Calculated properties

- Pd in place of one Si atom 4.4 Å below the Si-terminated tetragonal MoSi2(112) surface: rev-vdW-DF2 Pd z-coordinate relative to the top atoms of the clean slab (positive towards vacuum) -4.25 Å, Pd displacement from the ideal lattice site 0.14 Å, Pd–Si nearest-neighbour distance 2.52 Å, Pd–Mo nearest-neighbour distance 2.69 Å, Bader charge of the palladium atom -0.70 e, max. host atom displacement 0.20 Å
- substitutional Pd at a top-layer Si site of the Si-terminated C54-TiSi2(111) surface, axes a < b < c: rev-vdW-DF2 (remark: the clean surface is partly reconstructed; metastable, as the impurity lies lower away from the site) Pd z-coordinate relative to the top atoms of the clean slab (positive towards vacuum) 0.15 Å, Pd displacement from the ideal lattice site 0.16 Å, Pd–Si nearest-neighbour distance 2.41 Å, Pd–Ti nearest-neighbour distance 2.63 Å, Bader charge of the palladium atom -0.76 e, max. host atom displacement 0.09 Å